DFT results

At the r2SCAN meta-GGA level, a regular Si-Si bond with added H and NH2 near the interface of SiO2 on Si(001) (model 2) (1.9 Å into the Si from interface 1) (remark: one site in one model; a lower structure may be missing; not checked against measurements) shows a binding energy (positive if bound) relative to a free H atom and a free NH2 radical (charge 0 before and after) of 4.79 eV, a binding energy (positive if bound) relative to a free H atom and a free NH2 radical (Fermi level at the VBM of Si) of 4.79 eV, a binding energy (positive if bound) relative to a free H atom and a free NH2 radical (Fermi level at mid-gap of Si) of 4.79 eV and a binding energy (positive if bound) relative to a free H atom and a free NH2 radical (Fermi level at the CBM of Si) of 4.79 eV.